Calculated properties

[a mean-field microkinetic model on optB88-vdW//rev-vdW-DF2 (worse than guessing on published processes)] thermal ALD of Pt on Pt(111) from Pt(acac)2, then Si2H6, doses: 10 Pa for 2 s then 100 Pa for 10 s, with 5 s purges, acac: acetylacetonate (remark: this model missed its lab check; the model has no sink for the precursor's carbon, so any that stays limits growth; saturation is unsure, as dense layers rebuild the surface; unlimited, CVD-like growth from an endless supply of gas, with solid SiC favoured): net Pt growth per cycle at 400 °C = 1.2 atoms/nm²